Task: estimate the revTPSS result for lead(II) telluride (PbTe) in P6_3/mmc (ε_biax = +1.2% in the (11-20) plane).
Answer: strain energy 1.844 meV per atom and mean in-plane stress (negative in compression) 0.725 GPa

Q: What does DFT-r2SCAN give for GaAl2PSb2 in P3m1 (ε_biax = +3.6% in the (0001) plane)?
A: The strain energy is 25.42 meV per atom and the mean in-plane stress (negative in compression) is 4.049 GPa.

Task: estimate the MS1 result for half-Heusler TaFeSb (ε_biax = +1.6% in the (111) plane).
Answer: strain energy 8.426 meV per atom and mean in-plane stress (negative in compression) 4.946 GPa

Q: What does PET-OMat-S (machine-learned potential) give for stannite Cu2HgSiTe4 in I-42m (-0.8% uniaxial strain along [100])?
A: The strain energy is 0.166 meV per atom and the uniaxial normal stress (compression negative) is -0.240 GPa.

Q: What does DFT (LDA) give for GaAlB2P4 in Pm (-2.4% biaxial (100) strain at constant perpendicular cell length)?
A: The strain energy is 17.83 meV per atom and the mean in-plane stress (negative in compression) is -8.118 GPa.

Task: estimate the DFT-r2SCAN result for In3AlAs4 in P3m1 (+0.75% biaxial strain in the (0001) plane).
Answer: strain energy 1.255 meV per atom and mean in-plane stress (negative in compression) 0.978 GPa

Q: What does DFT-PBEsol give for Ca6Se3O2 in C2/m (ε_biax = +0.5% in the (001) plane)?
A: The strain energy is 0.389 meV per atom and the mean in-plane stress (negative in compression) is 0.570 GPa.

Task: estimate the r2SCAN+D3(BJ) result for gamma-trisilicon tetranitride (under +5.4% shear between [001] and [110]).
Answer: strain energy 27.12 meV per atom and stress in shear 19.66 GPa

Q: What does SevenNet-l3i5 (machine-learned potential) give for AgSnGaF6 in P3 (+3% biaxial (0001) strain at constant perpendicular cell length)?
A: The strain energy is 6.174 meV per atom and the mean in-plane stress (negative in compression) is 2.049 GPa.

Q: What does r2SCAN+D3(BJ) give for LiBeAs in P4/nmm (ε_biax = +3% in the (100) plane)?
A: The strain energy is 11.69 meV per atom and the mean in-plane stress (negative in compression) is 4.150 GPa.

Task: estimate the r2SCAN+D3(BJ)-ATM result for AlN in Fm-3m (-3.6% biaxial strain in the (001) plane).
Answer: strain energy 40.19 meV per atom and mean in-plane stress (negative in compression) -23.68 GPa

Q: What does rigid-ion Morse (force field) give for rutile SnO2 in P42/mnm (+1.2% biaxial strain in the (110) plane)?
A: The strain energy is 5.357 meV per atom and the mean in-plane stress (negative in compression) is 5.817 GPa.

Task: estimate the DFT-r2SCAN result for platinum monosulfide (PtS) in P4_2/mmc (ε_biax = -2.4% in the (110) plane).
Answer: strain energy 10.31 meV per atom and mean in-plane stress (negative in compression) -3.659 GPa

Task: estimate the r2SCAN+D3(BJ) result for SbO2At in Cmcm (+2% biaxial (001) strain at constant perpendicular cell length).
Answer: strain energy 10.13 meV per atom and mean in-plane stress (negative in compression) 3.694 GPa

Q: What does SevenNet-0 (machine-learned potential) give for Ge5Si2C in P3m1 (+0.75% [11-20] uniaxial strain)?
A: The strain energy is 0.186 meV per atom and the uniaxial normal stress (compression negative) is 0.424 GPa.

Task: estimate the vdW-DF-cx result for PtS2Cl2 in C2/m (+2.4% strain along the [010] axis, no transverse cell relaxation).
Answer: strain energy 4.716 meV per atom and uniaxial normal stress (compression negative) 3.009 GPa